Calculated properties

Calculations on Cs₂AgAuTe₂ [P6̄m2] with BEEF-vdW yield a lowest optical phonon at the zone centre (negative if imaginary) of 28.02 cm⁻¹. With PET-OMAD-S (machine-learned potential), we obtain for Au₂ZnCl₄ [I4̄] an energy of formation of -0.36 eV/atom. With BEEF-vdW, we obtain for ordered In₀.₇₅Ga₀.₂₅As [P4̄m2] ((110)-plane biaxial strain: +0.75%) an energy relative to the unstrained cell of 0.611 meV/atom and a mean in-plane stress, positive in tension of 0.492 GPa. Calculations on CdAl₄Sb₄Te [R3m] with DFT-PBEsol yield a volume of 30.0 Å³/atom. Calculations on Ni₂AuCu [P4/mmm] with DFT-PBEsol yield a density of states within about 0.2 eV of the Fermi level of 1.120 states/eV per atom, a mean Fermi velocity of 2.832 10⁵ m/s, a spin polarisation near the Fermi level of -53.05 %, a shear modulus (Hill average) of 69.77 GPa, a Young's modulus (Hill average) of 187.4 GPa and an elastic constant C11 of 254.9 GPa. With HISS+SOC, we obtain for Ca₂CuAuZn₄Sn₂ [Amm2] a theoretical band gap of 0.00 eV. Calculations on tetragonal YSi₂ (+3% axial strain along [100] at fixed cross-section) with DFT-r2SCAN yield a density of states within about 0.2 eV of the Fermi level of 0.421 states/eV per atom, an energy relative to the unstrained cell of 6.343 meV/atom and a uniaxial stress, positive in tension of 3.149 GPa. Calculations on Fr₃Cs₂HBr₄ [C2/m] with DFT-r2SCAN yield a mean electronic relative permittivity of 2.569 and a long-wavelength refractive index (mean over directions) of 1.603. With DFT-HSE06, we obtain for L12 Ag₃In (shear strain of +1.8% between the [110] and [001] directions) a theoretical band gap of 0.00 eV. With r2SCAN+SOC, we obtain for CuPbAsO₄ [P1̄] ((001)-plane biaxial strain: +1.5%) a theoretical smallest direct gap of 2.090 eV. Calculations on PdNi₂Ge₄ [R3̄m] ((0001)-plane biaxial strain: +1.5%) with vdW-DF-C09 yield a theoretical band gap of 0.00 eV. With mBEEF, we obtain for wurtzite BeSe ((112̄0)-plane biaxial strain: -1.5%) a volume of 16.7 Å³/atom.